| formula | space group | case | experiment | functional | result |
|---|---|---|---|---|---|
| B2 NiAl | Pm-3m | - | resistivity = 9.3 μΩ cm (300 K) | r²SCAN | ρ(300 K) 5.5 micro-ohm cm |
| Ag$_2$CuF$_8$ | #14 | - | - | HSE06 | calculated energy gap 1.30 eV |
| Mo$_2$Tc | #164 | (0001) surface plane | - | r2SCAN+rVV10 | surface energy 3.32 J m-2 |
| Cd$_4$GeTeS$_5$ | #9 | (010) surface plane | - | r²SCAN | surface energy 0.38 J m-2 |
| Ni$_3$Ge | #139 | - | - | r²SCAN | magnetization M 0.00 μB per atom |
| CuAuGa$_2$Te$_4$ | #7 | temperature: 600, bands: hse06, carriers: holes, doping: 19 | - | r2SCAN's bands fitted to HSE06's (with spin-orbit coupling) | HSE06+SOC band gap of the bands used 0.72 eV |
| PbMgSi2O6 | C2/c | - | - | r²SCAN | compression modulus 118 GPa |
| ZnGa$_2$SnN$_4$ | #111 | - | - | HSE06 with spin-orbit coupling where it matters, averaged at 300 K, over all directions | avg. m$_h$* at the HSE06 level 0.80 m0 |